DFT results

compound, symmetry, system, method, remark, result
graphite (C), P63/mmc, -1% biaxial strain in the (0001) plane, optB88-vdW, -, ΔE vs. the undeformed cell 7.279 meV/atom; half-trace of the in-plane stress tensor (compression negative) -12.99 GPa
hexagonal La2O3, P-3m1, +1% uniaxial strain along [11-20], PET-MAD-S 1.6 (machine-learned potential), -, ΔE vs. the undeformed cell 0.227 meV/atom; stress along the uniaxial loading direction (positive for tension) 0.526 GPa
antifluorite Rb₂Te, Fm3̄m, "-3% [001] uniaxial strain, lateral dimensions fixed", DFT-r2SCAN, -, ΔE vs. the undeformed cell 3.077 meV/atom; stress along the uniaxial loading direction (positive for tension) -0.622 GPa
rock-salt LiCl, Fm-3m, +3.6% biaxial strain in the (001) plane, PET-OMat-S (machine-learned potential), -, ΔE vs. the undeformed cell 6.275 meV/atom; half-trace of the in-plane stress tensor (compression negative) 1.492 GPa
beta-Li₃N, P6₃/mmc, uniaxially strained by +3% along [11̄00], WC, -, ΔE vs. the undeformed cell 2.108 meV/atom; stress along the uniaxial loading direction (positive for tension) 2.375 GPa
MgGeN₂, P3m1, (0001) plane strained biaxially by +1.6%, DFT (LDA), -, ΔE vs. the undeformed cell 5.742 meV/atom; half-trace of the in-plane stress tensor (compression negative) 4.668 GPa
NaPF₆, Fm3̄m, (001) plane strained biaxially by +1.5%, vdW-DF-C09, -, ΔE vs. the undeformed cell 1.777 meV/atom; half-trace of the in-plane stress tensor (compression negative) 1.266 GPa
B1 PbTe, -, (001) plane strained biaxially by +2.25%, DFT-PBE, -, ΔE vs. the undeformed cell 10.92 meV/atom; half-trace of the in-plane stress tensor (compression negative) 2.135 GPa
Zr₂N₂S, P3̄m1, (0001) plane strained biaxially by +1%, PET-MAD-S 1.6 (machine-learned potential), -, ΔE vs. the undeformed cell 3.165 meV/atom; half-trace of the in-plane stress tensor (compression negative) 3.420 GPa
rutile-type RuO₂, -, uniaxially strained by -0.5% along [001], SevenNet-l3i5 (machine-learned potential), -, ΔE vs. the undeformed cell 0.193 meV/atom; stress along the uniaxial loading direction (positive for tension) -1.169 GPa
GaBAs₂, R3m, "(0001)-plane biaxial strain: -2.25%, cell clamped out of plane", DFT-PBEsol, -, ΔE vs. the undeformed cell 14.40 meV/atom; half-trace of the in-plane stress tensor (compression negative) -5.495 GPa
zinc-blende InP, F4̄3m, uniaxially strained by +2.4% along [110], GFN1-xTB (tight binding), -, ΔE vs. the undeformed cell 3.372 meV/atom; stress along the uniaxial loading direction (positive for tension) 1.700 GPa
GeSiC2, R3m, "+3% biaxial strain in the (0001) plane, other dimensions held", DFT-PBEsol, -, ΔE vs. the undeformed cell 29.67 meV/atom; half-trace of the in-plane stress tensor (compression negative) 13.02 GPa
ordered Sc₀.₅In₀.₅N, P4/mmm, (001) plane strained biaxially by -1%, DFT-r2SCAN, -, ΔE vs. the undeformed cell 3.069 meV/atom; half-trace of the in-plane stress tensor (compression negative) -3.906 GPa
Mo, Im3̄m, uniaxially strained by +1% along [111], spline MEAM (force field), -, ΔE vs. the undeformed cell 1.227 meV/atom; stress along the uniaxial loading direction (positive for tension) 2.467 GPa
stishovite (SiO₂), P4₂/mnm, "+2% [100] uniaxial strain, lateral dimensions fixed", BKS (force field), -, ΔE vs. the undeformed cell 5.964 meV/atom; stress along the uniaxial loading direction (positive for tension) 12.27 GPa
Na3OCl, Pm-3m, +1.5% biaxial strain in the (001) plane, PET-MAD-S 1.6 (machine-learned potential), -, ΔE vs. the undeformed cell 2.044 meV/atom; half-trace of the in-plane stress tensor (compression negative) 1.201 GPa
wurtzite GaN, -, uniaxially strained by -2% along [0001], Stillinger-Weber (force field), -, ΔE vs. the undeformed cell 4.404 meV/atom; stress along the uniaxial loading direction (positive for tension) -6.079 GPa
antifluorite Li₂O, -, sheared by +1.5% between the [001] and [110] axes, PET-OMat-S (machine-learned potential), -, ΔE vs. the undeformed cell 0.328 meV/atom; shear stress 0.874 GPa
ScInGaN₃ (scandium indium gallium nitride), P3m1, (0001) plane strained biaxially by +0.75%, PET-MAD-S 1.6+D3(BJ) (machine-learned potential), -, ΔE vs. the undeformed cell 1.913 meV/atom; half-trace of the in-plane stress tensor (compression negative) 3.680 GPa
wurtzite ZnO, -, "(0001)-plane biaxial strain: +1%, cell clamped out of plane", Tersoff (force field), -, ΔE vs. the undeformed cell 2.369 meV/atom; half-trace of the in-plane stress tensor (compression negative) 3.155 GPa
antifluorite Be₂C, -, uniaxially strained by -0.8% along [111], rSCAN, -, ΔE vs. the undeformed cell 0.661 meV/atom; stress along the uniaxial loading direction (positive for tension) -3.957 GPa
MgHgS2, P-4m2, +1% biaxial strain in the (001) plane, SevenNet-l3i5 (machine-learned potential), -, ΔE vs. the undeformed cell 0.660 meV/atom; half-trace of the in-plane stress tensor (compression negative) 0.421 GPa
β-SrCN₂, R3̄m, (0001) plane strained biaxially by +1.6%, PET-OMAD-S (machine-learned potential), -, ΔE vs. the undeformed cell 2.233 meV/atom; half-trace of the in-plane stress tensor (compression negative) 1.312 GPa
NiSi₃P₄, I4̄2m, (001) plane strained biaxially by -1%, DFT-PBEsol, -, ΔE vs. the undeformed cell 1.963 meV/atom; half-trace of the in-plane stress tensor (compression negative) -1.799 GPa
rock-salt TiC, Fm-3m, +1.2% biaxial strain in the (001) plane, MEAM (force field), -, ΔE vs. the undeformed cell 5.472 meV/atom; half-trace of the in-plane stress tensor (compression negative) 6.599 GPa
Y-Ga compound YGa₂, P6/mmm, (0001) plane strained biaxially by +2.4%, PET-OMAD-S (machine-learned potential), -, ΔE vs. the undeformed cell 11.11 meV/atom; half-trace of the in-plane stress tensor (compression negative) 3.020 GPa
AlBP₂, R3m, uniaxially strained by +2% along [112̄0], DFT-PBEsol, -, ΔE vs. the undeformed cell 3.208 meV/atom; stress along the uniaxial loading direction (positive for tension) 3.300 GPa
Pd, Fm3̄m, "(001)-plane biaxial strain: +2.25%, cell clamped out of plane", MEAM (force field), -, ΔE vs. the undeformed cell 17.48 meV/atom; half-trace of the in-plane stress tensor (compression negative) 7.926 GPa
ordered Cd₀.₅Zn₀.₅S, P4̄m2, (001) plane strained biaxially by +1.2%, SCAN, -, ΔE vs. the undeformed cell 1.209 meV/atom; half-trace of the in-plane stress tensor (compression negative) 0.814 GPa
Cu3Au-type ZrIr₃, -, (001) plane strained biaxially by -1.5%, PET-OMAD-S (machine-learned potential), -, ΔE vs. the undeformed cell 9.194 meV/atom; half-trace of the in-plane stress tensor (compression negative) -6.599 GPa
PtS (platinum sulfide), P4₂/mmc, uniaxially strained by -1.5% along [001], GFN1-xTB (tight binding), doubtful: it relaxed to a cell whose proportions differ from the given one's by over 8%, ΔE vs. the undeformed cell 1.036 meV/atom; stress along the uniaxial loading direction (positive for tension) -1.245 GPa